Calculations on monolayer boron phosphide on a polar monolayer of CuInP2Se6 (2×2 on 1×1 cells, the polar layer strained to fit, the polar layer's dipole towards boron phosphide, which lies on its side with the Cu) with r2SCAN+rVV10 (remark: not checked against measurements) yield a valence band offset (boron phosphide's edge minus the polar layer's) of 0.207 eV, a valence band edge of boron phosphide relative to the vacuum below the polar layer of -5.776 eV, a conduction band offset (boron phosphide's edge minus the polar layer's) of -0.180 eV and a conduction band edge of boron phosphide relative to the vacuum below the polar layer of -4.732 eV.
With r2SCAN+rVV10, we obtain for monolayer ZrS2 on a polar monolayer of α-In2Se3-type Al2Se3 (1×1 on 1×1 cells, the polar layer strained to fit, the polar layer's dipole away from ZrS2, which lies on its sixfold side) (remark: not checked against measurements) a valence band offset (ZrS2's edge minus the polar layer's) of -0.101 eV, a valence band edge of ZrS2 relative to the vacuum below the polar layer of -4.781 eV, a conduction band offset (ZrS2's edge minus the polar layer's) of -0.462 eV and a conduction band edge of ZrS2 relative to the vacuum below the polar layer of -3.247 eV.
Calculations on monolayer GaSe-type InTe on a polar monolayer of α-In2Se3-type Ga2Se3 (√3×√3 on 2×2 cells, rotated by 30°, the polar layer strained to fit, the polar layer's dipole towards GaSe-type InTe, which lies on its fourfold side) with r2SCAN+rVV10 (remark: not checked against measurements) yield a valence band offset (GaSe-type InTe's edge minus the polar layer's) of -0.666 eV, a valence band edge of GaSe-type InTe relative to the vacuum below the polar layer of -6.910 eV, a conduction band offset (GaSe-type InTe's edge minus the polar layer's) of -0.173 eV and a conduction band edge of GaSe-type InTe relative to the vacuum below the polar layer of -5.045 eV.
Calculations on monolayer PtS2 on a polar monolayer of CuGaP2Se6 (√3×√3 on 1×1 cells, rotated by 30°, the polar layer strained to fit, the polar layer's dipole towards PtS2, which lies on its side with the Cu) with rev-vdW-DF2 (remark: not checked against measurements; the polarity is only the starting one, as the polar layer doesn't keep both) yield a valence band offset (PtS2's edge minus the polar layer's) of -0.919 eV, a valence band edge of PtS2 relative to the vacuum below the polar layer of -5.973 eV, a conduction band offset (PtS2's edge minus the polar layer's) of 0.064 eV and a conduction band edge of PtS2 relative to the vacuum below the polar layer of -4.337 eV.
Calculations on H-MoTe2 (one layer) on a polar CuGaP2Se6 monolayer substrate (√3×√3 on 1×1 cells, rotated by 30°, the polar layer strained to fit, the polar layer's dipole away from H-MoTe2, which lies on its side without the Cu) with optB86b-vdW (remark: not checked against measurements; the polarity is only the starting one, as the polar layer doesn't keep both) yield a valence band offset (H-MoTe2's edge minus the polar layer's) of -0.056 eV, a valence band edge of H-MoTe2 relative to the vacuum below the polar layer of -5.007 eV, a conduction band offset (H-MoTe2's edge minus the polar layer's) of 0.459 eV and a conduction band edge of H-MoTe2 relative to the vacuum below the polar layer of -3.838 eV.